## clean Rh(111) surface, surface Rh atom (bonded to 9 Rh, and to 2 Si of the adsorbate; 0.2 Å above the adsorbate-free surface's top heavy atom) beside reacted Si2H6 (split into H2Si2 (on Rh) and 4 × H (on Rh)), 1.01 nm⁻² coverage
r2SCAN+rVV10 results
remark: other products may be lower
shortest bond length Rh-Rh: 2.66 Å
longest bond length Rh-Rh: 2.79 Å
bond length Rh-Si (to the adsorbate): 2.31 Å